First-principles data

[r²SCAN + T-matrix and Boltzmann transport] Si-I, F_i, q = -1, defect density 1×10²⁰ cm⁻³, without phonon-carrier scattering (remark: this method missed its lab check on dopants that give free carriers): lattice thermal conductivity reduction at room temperature = 36 %, defect-induced thermal resistivity at room temperature = 3.5 m K/kW
[RPBE on r²SCAN+rVV10 geometries] isolated Co atom on substrate-free single-layer h-BN with a 21.8° misorientation tilt boundary of pentagons and heptagons having homonuclear N-N bonds (remark: not checked against measurements; the highest hop lies on one face, not in the crossing): E_b(top→bottom) through the sheet, referenced to the landing site = 1.06 eV, through-sheet diffusion barrier from below, starting at the landing site = 2.50 eV
[r²SCAN+rVV10] Cl2 adsorbed on fluorinated monoclinic HfO2(-111), with 18.3 F per nm², coverage 0.76 per nm², intact (remark: the surface is metastable, as it has a lower form): net QTAIM charge of the adsorbate = 0.03 e, vacuum level shift upon adsorption = -0.17 eV
[r²SCAN+rVV10] (Al, Nb)-codoped t-HfO2 (P42/nmc) with dopants on 6.25% and 6.25% of cation sites, respectively, zero pressure, one Hf28Al2Nb2O64 SQS (remark: this method missed its lab check; the tetragonal cell is distorted, and is tetragonal only on average; the cell is held, and may deform if free): mean strain-clamped static permittivity, electronic plus ionic = 27.0, lowest principal low-frequency permittivity at constant strain, electronic plus ionic = 16.5, median principal value of the static relative permittivity tensor, constant strain = 29.2, ε_max^S (static, largest principal value) = 35.4
[r²SCAN+rVV10//rev-vdW-DF2] dissociation of adsorbed CCHCHCHC into adsorbed CHCHC and CHC on the Si-terminated Mo3Si(110) surface (remark: not checked against measurements): Δ_rE for separately adsorbed species = -0.15 eV
[DFT-PBEsol] polar orthorhombic (Pca21) Hf0.5Zr0.5O2 with Sc on 6.25% of the cation sites, compensating vacancies on 1.56% of the O sites and uncompensated vacancies on 1.56% of the O sites, stress-free, one quasi-random Hf15Zr15Sc2O62 cell, uniform polarization reversal with oxygen crossing the cation planes, through Pbcm (remark: the same calculation in r2SCAN+rVV10 missed its lab check; real films switch at far lower fields): intrinsic E_c from the steepest slope of the path (forward) = 17.3 MV/cm, intrinsic switching field from the maximum slope of the energy path, backward = 16.6 MV/cm
[r²SCAN+rVV10] epitaxial V strained to the in-plane lattice of Re(0001) (remark: this method missed its lab check on wetting): ΔE_f (ML 1) per atom vs. unstrained bulk metal, negative for wetting = 0.03 eV, per-atom energy of added monolayer 2 with the unstrained bulk metal as zero = -0.11 eV, per-atom energy of added monolayer 3 with the unstrained bulk metal as zero = 0.07 eV, change in surface free energy from the first ML at 0 K, with the metal chemical potential set to the bulk metal = 0.06 J/m2, energy released per atom on forming the first monolayer from free gas-phase atoms (positive if exothermic) = 4.89 eV, E_buried − E_overlayer per film atom, for the first monolayer under the top substrate layer = -0.17 eV
[DFT-PBEsol] 3-atom Ag cluster on the Al(111) surface, most stable configuration found, no reaction with the surface (remark: the same calculation in r2SCAN+rVV10 missed its lab check): cluster binding energy per atom vs. separated adatoms on the surface (positive = bound) = 0.26 eV, detachment energy of one atom to an isolated adatom = 0.46 eV, formation energy per atom relative to the bulk metal = 0.33 eV, mean adsorption energy per atom relative to free atoms (positive = exothermic) = 2.76 eV
[r²SCAN+rVV10] fluorinated ZrO2(001) (monoclinic), 7.5 bridging F nm⁻², after adsorption of 3.7 HF nm⁻², surface area of 1.07 nm² per cell: avg. Bader partial charge, added F on 1 Zr = -0.70 e, mean length of the F-Zr bonds formed by added F with Zr coordination number 1 = 1.931 Å
[RPBE on rescaled PBEsol geometries] Mo in Im-3m, (210) surface, unreconstructed, vicinal to (110) (remark: not checked against measurements): surface energy per unit area = 2.94 J/m2; vs experimental value: Mo (bcc, Im-3m): mean surface energy 2.2 J/m²
[RPBE//rev-vdW-DF2] WOCl on the (110) surface of tungsten (remark: the same calculation in rev-vdW-DF2 missed its lab check on binding energies): G_ads (harmonic), 10 Pa, 200 °C = -3.83 eV, G_ads (harmonic), 10 Pa, 300 °C = -3.53 eV, G_ads (harmonic), 10 Pa, 400 °C = -3.23 eV
[r²SCAN-D4//ωB97X-D3(BJ)] gas-phase dissociative ionization e⁻ + Ir(CO)(PMe3) → Ir(PMe3)⁺ + CO + 2 e⁻ (remark: not checked against measurements): E_th (thermochemical, 0 K) = 9.25 eV
[HSE06 on r²SCAN geometries] amorphous In-Ga oxide (In:Ga = 1:5), O atom (bonded to 2 Ga; to 3 Ga without the defect; 1.61 Å from the defect) at interstitial H (charge -1; as a hydroxyl; nearest metals Ga at 2.4 Å, Ga at 2.4 Å, In at 2.5 Å, In at 2.6 Å and Ga at 3.0 Å) (remark: such values missed their lab check; a learned potential made the glass; metals trap two of the electrons, and in HSE06 such forms are almost never as stable as charge +1): ¹⁷O C_Q = -4.71 MHz
[a collision-limit estimate on CCSD(T)//PBE0-D3(BJ)] gas-phase reaction SnMe(NH2)3 → SnMe(NH2)2 + NH2 (remark: not checked against measurements): log10 of an upper bound on the high-pressure rate constant in s⁻¹ at 200 °C = -15.9, log10 of an upper bound on the high-pressure rate constant in s⁻¹ at 300 °C = -9.9, log10 of an upper bound on the high-pressure rate constant in s⁻¹ at 400 °C = -5.7
[PBEsol ΔSCF on r²SCAN+rVV10 geometries] (0001)-oriented wurtzite-phase ZnO, surface-hydroxylated to 5.6 bridging OH groups/nm², surface O atom (bonded to H and 2 Zn; accepting an H bond from O; 0.1 Å above the adsorbate-free surface's top heavy atom) beside the adsorbed product of the step O-H* + Zr(NMe2)4 → O-Zr(NMe2)3* + HNMe2, coverage = 0.92/nm2 (remark: its lab check passed, but had no case like this; the slab has an unscreened polarization field; the slab's own field lowers the top's lines by roughly 0.2 eV against the substrate's; the product may have lower forms): O 1s BE (vs. E_vac of the adsorbate-free surface, one-point calibration to experiment) = 534.74 eV, ΔBE(O 1s) vs. the substrate peak = 1.21 eV
[optB88-vdW//r²SCAN+rVV10] β-Si3N4(0001) with mixed OH/NH termination (6.0 and 6.0 groups per nm², respectively), reaction O-H* + MoO2(acac)2 → O-MoO2(acac)* + Hacac (MoO2(acac)2 = bis(acetylacetonato)dioxomolybdenum), A = 1.50 nm² per cell (remark: not checked against measurements; the slab has a lower form): reaction energy from the separated reactants to the adsorbed products = -1.23 eV, reaction energy from the separated reactants to the separated products = -0.42 eV, reaction energy for desorption of the gaseous product = 0.81 eV